Simulation summary

## adsorbed molybdenum cluster of 6 atoms on clean NiAl(110), minimum-energy configuration found, non-reacted with the surface
r²SCAN+rVV10 results
remark: this method missed its lab check; a larger cell may hold a lower, longer shape; rests on an intact structure that is metastable against reacting with the surface
ΔE of fission into supported clusters of size 3 and 3: 2.08 eV